Calculated properties

optPBE-vdW run on rhombohedral O8 S1 Sb6 (R-3) finished: formation enthalpy = -1.32 eV atom⁻¹